First-principles data

formula & case & theory & remark & ¹⁷O C_Q [MHz] \\
\hline
amorphous In-Ga oxide (In:Ga = 1:5) & O atom (bonded to 1 In and 3 Ga; 3.89 Å from the defect) at an O vacancy (charge 0; the missing O was bonded to 1 In and 2 Ga; nearest metals In at 1.8 Å, Ga at 1.8 Å, Ga at 3.0 Å, Ga at 3.1 Å and Ga at 3.5 Å) & LAK on r2SCAN geometries & such values missed their lab check; a learned potential made the glass & -2.31 \\